We ran r2SCAN+rVV10 on LaCuCl4 (I41/amd) and found that its occupied Cl 3p band centre relative to the VBM is -3.97 eV.
When K3LiPu2S6 (C2/m) is calculated with r2SCAN+rVV10, the occupied S 3p band centre relative to the VBM is -1.84 eV.